According to r2SCAN+rVV10, the etch step (*N)2SiCl2 + HCl(g) → (*N)SiCl3 + *NH (HCl breaking the Si-N back bond; once the site has reacted with 1 HCl; the site also has a dative bond to *NH2) on (0001) surface of β-Si3N4 terminated by Cl (6.0 nm⁻²) and NH (6.0 nm⁻²) (1.50 nm² surface cell) (remark: other bonds change too; the saddle covers only a later part of the step) has a change in the slab's outward dipole per simulation cell on going from the unreacted surface to the saddle point of -0.05 e Å.

According to r2SCAN+rVV10, the etch step (*Si)2SiBr2 + Br2(g) → (*Si)SiBr3 + *SiBr (Br2 breaking the Si-Si back bond; once the site has reacted with 1 HBr) on Si(100)(2×1) with two H atoms per dimer (one on each Si) (1.18 nm² surface cell) has a Δμ⊥ per cell (outward positive, post-step minus pre-step surface, any gas product gone) of -0.19 e Å.